DFT results

crystal; system; method; remark; ⁷¹Ga C_Q [MHz]; EFG asymmetry parameter η
a-InGaZnO4 obtained at a quenching rate of 3 K ps⁻¹; Ga atom (bonded to 4 O at 1.81 to 1.84 Å), quenched structure 7, no defects; r²SCAN; "such values missed their lab check; a learned potential made the glass"; -5.6; 0.73